## amorphous TiO₂ with 4.1 OH per 100 Å² of surface, reaction [C6H5N]H* + Ru(EtCp)2 → [C6H5N]Ru(EtCp)* + EtCpH (Ru(EtCp)2 = bis(ethylcyclopentadienyl)ruthenium) at a full inhibitor layer of aniline (bound by aniline + OH* → C6H6N* + H2O; 2.7 per nm²), 1.46 nm² cell
rev-vdW-DF2//r²SCAN+rVV10 results
remark: not checked against measurements; an unconfirmed saddle; one patch of a glass that a learned potential made
transition-state energy (relative to the separated reactants): 1.45 eV
activation barrier (from the adsorbed state): 2.47 eV

## amorphous SiO₂ with 4.1 OH per 100 Å² of surface, reaction OH* + AcOH → OAc* + H2O (AcOH = acetic acid), 1.45 nm² cell
ωB97M-V//r²SCAN+rVV10 with a CCSD(T) cluster correction results
remark: r2SCAN+rVV10 missed its lab check on barriers; one patch of a glass that a learned potential made; the slab has a lower form
transition-state energy (relative to the separated reactants): 0.18 eV

## amorphous Ta₂O₅ with 4.7 OH per 100 Å² of surface, reaction O-H* + MoCl5 → O-MoCl4* + HCl at a full inhibitor layer of aniline (bound by aniline + OH* → C6H6N* + H2O; 3.9 per nm²), less one molecule per cell,, 1.27 nm² cell
HSE06-D3(BJ)//r²SCAN+rVV10 results
remark: not checked against measurements; one patch of a glass that a learned potential made; the slab has a lower form
transition-state energy (relative to the separated reactants): -0.59 eV
shift of the transition-state energy by the inhibitor (inhibited less uninhibited surface, each at its best site): 1.86 eV
reaction energy (from the separated reactants to the adsorbed products): -1.16 eV
reaction energy (from the separated reactants to the separated products): -0.85 eV

## amorphous Al₂O₃ with 7.2 OH per 100 Å² of surface, reaction [C2F3O2]* + MoO2Cl2 → Cl* + [C2F3O2]MoO2Cl* at a full inhibitor layer of CF3COOH (bound by CF3COOH + OH* → C2O2F3* + H2O; 3.6 per nm²), 1.11 nm² cell
optB88-vdW//r²SCAN+rVV10 results
remark: not checked against measurements; one patch of a glass that a learned potential made; the slab has a lower form
transition-state energy (relative to the separated reactants): 0.57 eV
activation barrier (from the adsorbed state): 1.37 eV

## clean (0001) surface of ruthenium, reaction [C5H14NSi]* + Ta(NMe2)5 → NMe2* + [C5H14NSi]Ta(NMe2)4* (Ta(NMe2)5 = pentakis(dimethylamido)tantalum) at a full inhibitor layer of (dimethylamino)trimethylsilane (bound by SiMe3(NMe2) → SiC5H14N* + ½ H2; 1.9 per nm²), 1.57 nm² cell
rev-vdW-DF2//r²SCAN+rVV10 results
remark: not checked against measurements; from a constrained structure, not a true saddle
transition-state energy (relative to the separated reactants): 2.89 eV
activation barrier (from the adsorbed state): 3.43 eV

## amorphous Si3N4 with 4.3 NH2 and 4.3 NH per nm², reaction N-H* + MoCl5 → N-MoCl4* + HCl at a full inhibitor layer of benzotriazole (bound by benzotriazole + NH2* → C6H4N3* + NH3; 3.4 per nm²), 1.16 nm² cell
rev-vdW-DF2//r²SCAN+rVV10 results
remark: not checked against measurements; a higher saddle may lie on the way; an unconfirmed saddle; its edge-sharing tetrahedra may be unusually reactive; one patch of a glass that a learned potential made; the slab has a lower form
transition-state energy (relative to the separated reactants): 1.95 eV
activation barrier (from the adsorbed state): 2.59 eV
shift of the transition-state energy by the inhibitor (inhibited less uninhibited surface, each at its best site): 2.79 eV

## native copper oxide modeled as Cu₂O(100) with 5.6 bridging OH nm⁻², reaction O-H* + Ru(tmm)(CO)3 → O-Ru(CO)3(tmm·H)* (Ru(tmm)(CO)3 = tricarbonyl(trimethylenemethane)ruthenium) at a full inhibitor layer of aniline (bound by aniline + OH* → C6H6N* + H2O; 4.2 per nm²), 1.43 nm² cell
optB88-vdW//r²SCAN+rVV10 results
remark: not checked against measurements; from a constrained structure, not a true saddle
transition-state energy (relative to the separated reactants): 3.58 eV
activation barrier (from the adsorbed state): 4.22 eV
shift of the transition-state energy by the inhibitor (inhibited less uninhibited surface, each at its best site): 3.41 eV

## clean (110) surface of molybdenum, reaction SiH3(NiPr2) → SiH3* + NiPr2* (SiH3(NiPr2) = (diisopropylamino)silane) at a full inhibitor layer of aniline (bound by aniline → C6H6N* + ½ H2; 2.6 per nm²), 1.54 nm² cell
rev-vdW-DF2//r²SCAN+rVV10 results
remark: not checked against measurements; from a constrained structure, not a true saddle; the inhibitors move aside, over an unknown barrier
transition-state energy (relative to the separated reactants): 4.22 eV
activation barrier (from the adsorbed state): 4.75 eV
shift of the transition-state energy by the inhibitor (inhibited less uninhibited surface, each at its best site): 6.59 eV